crystal & case & method & remark & defect-induced Ti 2p core-level binding-energy shift without final-state effects, for an individual atom 3.5 Å from the defect centre [eV] & defect-induced Hf 4f core-level binding-energy shift without final-state effects, for an individual atom 3.6 Å from the defect centre [eV] & defect-induced N 1s core-level binding-energy shift without final-state effects, for an individual atom 3.7 Å from the defect centre [eV] \\
\hline
(010)-oriented monoclinic HfO$_{2}$ between two (001)-oriented TiN electrodes & La on Hf's site (2.8 Å into the monoclinic HfO2(010) from the electrode's outer plane; nearest its centre are La at 0.0 Å, O at 2.2 Å and O at 2.4 Å) in a stack & PBEsol on r2SCAN geometries & atoms' shifts narrowly missed their lab check; one small model of the interface; the stack has a lower, rebuilt form & 0.04 & 0.01 & 0.01 \\